Calculated properties

Compound  Space group  Functional  Result
orthorhombic Ni2Al2O5  Pmma, #51  r2SCAN+U  density 5.00 g/cm3; decomposition energy (negative if stable) 36 meV per atom
wolframite indium orthotantalate  P2/c, #13  r2SCAN meta-GGA  density 8.23 g/cm3; decomposition energy (negative if stable) -58 meV per atom; cohesive energy Ec 6.25 eV atom⁻¹